r²SCAN+rVV10 predicts that a regular Si-N bond near the interface of Si3N4 on the polar faces of Al0.25Ga0.75N (1.1 Å into the amorphous Si3N4 from interface 2, the N face, (000-1), of Al0.25Ga0.75N against Si3N4, total charge 0, reaction: Si-N + H2O → Si-OH + H-N) (remark: one path at one site in one model; the bonds that change differ from those named; an end point may not be fully relaxed; may include a change elsewhere in the stack; the path dips below its end; not checked against measurements) has an energy of the final state relative to the neutral site alone and H2O in the gas of -0.43 eV.